{"compound": "Cu2CdSiO4", "space_group": "I-4", "method": "HSE06 with spin-orbit coupling where it matters, at 300 K", "density-of-states mass of the electrons in HSE06 [mₑ]": 0.44}